Q: What does DD-PBE0 on HSE06 geometries give for copper substituting for silicon in beta-silicon carbide (3C polytype, charge -1, spin 1, about C3v symmetry, nucleus: Si with 4 C at 1.86 to 1.90 Å, 3.06 Å from the atom with the most spin, mean of 6 alike)?
A: The net spin within the atom's Voronoi cell is 0.014 electrons.

Task: estimate the r2SCAN on HSE06 geometries result for osmium substituting for indium in bixbyite indium sesquioxide (space group Ia-3) (charge +3, spin 1, on the In site with 6 O at a mean 2.19 Å, about C2 symmetry, nucleus: In with 6 O at 2.08 to 2.43 Å, 3.43 Å from the atom with the most spin, mean of 2 alike).
Answer: net spin within the atom's Voronoi cell 0.005 electrons

Task: estimate the HSE06 result for nitrogen substituting for oxygen next to gallium substituting for tin in rutile stannic oxide (charge -1, spin 1/2, about C2v symmetry, nucleus: Sn with 5 O at 2.07 to 2.09 Å and 1 N at 2.11 Å, 2.11 Å from the atom with the most spin, mean of 2 alike).
Answer: net spin within the atom's Voronoi cell -0.005 electrons, Ns↑ − Ns↓ in the atom's PAW sphere -0.009 electrons, l = 1 component of the spin population in the atom's PAW sphere -0.008 electrons, Nd↑ − Nd↓ in the atom's PAW sphere 0.003 electrons and atomic f spin population ρf (PAW sphere) 0.004 electrons

Task: estimate the r2SCAN on HSE06 geometries result for Au on Si's site next to interstitial Li in diamond cubic Si (space group Fd-3m) (charge -1, spin 1/2, about C1 symmetry, nucleus: Si with 4 Si at 2.36 to 2.37 Å, 5.85 Å from the atom with the most spin).
Answer: net spin within the atom's Voronoi cell 0.035 electrons

Task: estimate the DD-PBE0 on HSE06 geometries result for the oxygen vacancy next to niobium substituting for hafnium in monoclinic hafnium dioxide (charge 0, spin 1/2, on the O site with 4 Hf at a mean 2.20 Å, about C1 symmetry, nucleus: Nb with 6 O at 2.04 to 2.24 Å, part of the defect and with the most spin).
Answer: net spin within the atom's Voronoi cell 0.794 electrons

Task: estimate the r2SCAN on HSE06 geometries result for cadmium substituting for silicon in α-quartz silicon dioxide (space group P3_221) (charge +1, spin 3/2, about C1 symmetry, nucleus: Si with 4 O at 1.59 to 1.67 Å, 4.01 Å from the atom with the most spin) (remark: a lower, rearranged state exists).
Answer: net spin within the atom's Voronoi cell -0.007 electrons

Q: What does DD-PBE0 on HSE06 geometries give for the hydrogen interstitial next to aluminum substituting for hafnium in ordered Hf0.5Zr0.5O2 (space group Pc) (polar orthorhombic phase, Hf and Zr in alternate (001) planes, charge -1, spin 1/2, about C1 symmetry, nucleus: Zr with 7 O at 2.04 to 2.31 Å, 3.55 Å from the atom with the most spin) (remark: this charge is never the stable one)?
A: The net spin within the atom's Voronoi cell is 0.006 electrons.

Q: What does DD-PBE0 on HSE06 geometries give for cobalt substituting for titanium in tetragonal strontium titanium oxide (space group I4/mcm) (charge -2, spin 3/2, about Ci symmetry, nucleus: Co with 6 O at 2.05 Å, part of the defect and with the most spin) (remark: some of the distortion may be the host's own)?
A: The net spin within the atom's Voronoi cell is 2.692 electrons.

Q: What does PBEsol on HSE06 geometries give for gallium substituting for silicon next to gallium substituting for silicon in zinc-blende Si0.5Ge0.5 (space group F-43m) (an ordered alloy, charge -1, spin 1/2, about C2v symmetry, nucleus: Ge with 2 Si at 2.37 Å and 2 Ga at 2.44 Å, with the most spin) (remark: the cell is far too small for this state)?
A: The net spin within the atom's Voronoi cell is 0.069 electrons.

Task: estimate the HSE06 result for the hydrogen interstitial next to boron substituting for gallium in ZB gallium(III) arsenide (charge 0, spin 1/2, about C3v symmetry, nucleus: Ga with 4 As at 2.44 to 2.46 Å, 5.95 Å from the atom with the most spin, mean of 3 alike).
Answer: net spin within the atom's Voronoi cell 0.013 electrons, Ns↑ − Ns↓ in the atom's PAW sphere 0.003 electrons, l = 1 component of the spin population in the atom's PAW sphere 0.008 electrons and Nd↑ − Nd↓ in the atom's PAW sphere 0.001 electrons

Task: estimate the PBEsol on HSE06 geometries result for the hydrogen interstitial next to chlorine substituting for oxygen in baddeleyite (zirconium oxide) (charge -1, spin 1/2, on the O site with 3 Zr at a mean 2.09 Å, about C1 symmetry, nucleus: Zr with 7 O at 2.05 to 2.28 Å, 3.17 Å from the atom with the most spin).
Answer: net spin within the atom's Voronoi cell 0.120 electrons

Q: What does r2SCAN on HSE06 geometries give for N on P's site next to a vacancy of Ga in zinc-blende GaP (space group F-43m) (charge -1, spin 1, about C3v symmetry, nucleus: P with 4 Ga at 2.36 to 2.39 Å, 3.93 Å from the atom with the most spin, mean of 6 alike)?
A: The net spin within the atom's Voronoi cell is 0.041 electrons.

Q: What does DD-PBE0 on HSE06 geometries give for manganese substituting for hafnium in zircon-type hafnium orthosilicate (charge -1, spin 2, about C2v symmetry, nucleus: Mn with 6 O at 1.97 to 2.22 Å, part of the defect and with the most spin)?
A: The net spin within the atom's Voronoi cell is 3.834 electrons.

Q: What does r2SCAN on HSE06 geometries give for the lithium interstitial next to cadmium substituting for gallium in wurtzite gallium(III) nitride (space group P6_3mc) (charge +1, spin 1/2, about Cs symmetry, nucleus: Cd with 4 N at 2.10 to 2.21 Å and 1 Li at 2.40 Å, part of the defect, 2.19 Å from the atom with the most spin)?
A: The net spin within the atom's Voronoi cell is 0.027 electrons.

Q: What does HSE06 give for vanadium substituting for aluminum in alpha-aluminium oxide (charge +1, spin 1/2, about C1 symmetry, nucleus: Al with 6 O at 1.85 to 1.96 Å, 3.28 Å from the atom with the most spin)?
A: The net spin within the atom's Voronoi cell is 0.003 electrons, the Ns↑ − Ns↓ in the atom's PAW sphere is 0.001 electrons, the l = 1 component of the spin population in the atom's PAW sphere is 0.002 electrons and the Nd↑ − Nd↓ in the atom's PAW sphere is 0.001 electrons.

Task: estimate the r2SCAN on HSE06 geometries result for a substitutional oxygen impurity next to a substitutional aluminum impurity in cubic diamond (carbon) (charge -2, spin 1/2, about C1 symmetry, nucleus: C with 4 C at 1.53 to 1.55 Å, 2.33 Å from the atom with the most spin).
Answer: net spin within the atom's Voronoi cell 0.019 electrons

Q: What does r2SCAN on HSE06 geometries give for S on N's site next to Sc on Al's site in wurtzite AlN (space group P63mc) (charge 0, spin 1/2, about Cs symmetry, nucleus: Sc with 4 N at 2.05 to 2.46 Å and 1 S at 2.39 Å, part of the defect and with the most spin)?
A: The net spin within the atom's Voronoi cell is 0.510 electrons.

Q: What does PBEsol on HSE06 geometries give for F on O's site next to Fe on Ga's site in beta-Ga2O3 (space group C2/m) (charge +1, spin 5/2, on the O site with 3 Ga at a mean 1.91 Å and the Ga site with 6 O at a mean 2.00 Å, about C1 symmetry, nucleus: Fe with 5 O at 1.93 to 2.10 Å and 1 F at 2.19 Å, part of the defect and with the most spin)?
A: The net spin within the atom's Voronoi cell is 4.052 electrons.

Task: estimate the r2SCAN on HSE06 geometries result for the oxygen vacancy next to sodium substituting for magnesium in rock-salt magnesia (charge 0, spin 1/2, about C4v symmetry, nucleus: O with 6 Mg at 2.09 to 2.14 Å, 3.67 Å from the atom with the most spin, mean of 4 alike).
Answer: net spin within the atom's Voronoi cell 0.021 electrons

Q: What does PBEsol on HSE06 geometries give for phosphorus substituting for silicon next to magnesium substituting for silicon in beta-silicon nitride (space group P6_3/m) (charge 0, spin 1/2, about C1 symmetry, nucleus: Si with 4 N at 1.72 to 1.74 Å, 1.74 Å from the atom with the most spin, mean of 2 alike)?
A: The net spin within the atom's Voronoi cell is 0.005 electrons.

Q: What does HSE06 give for nitrogen substituting for oxygen next to nitrogen substituting for oxygen in hexagonal lanthanum(III) oxide (charge +2, spin 1, on the O site with 6 La at a mean 2.73 Å and the O site with 4 La at a mean 2.39 Å, about Cs symmetry, nucleus: La with 6 O at 2.31 to 2.86 Å and 1 N at 2.70 Å, 2.7 Å from the atom with the most spin, mean of 2 alike)?
A: The net spin within the atom's Voronoi cell is 0.033 electrons, the Ns↑ − Ns↓ in the atom's PAW sphere is 0.002 electrons, the l = 1 component of the spin population in the atom's PAW sphere is 0.006 electrons, the Nd↑ − Nd↓ in the atom's PAW sphere is 0.010 electrons and the atomic f spin population ρf (PAW sphere) is 0.006 electrons.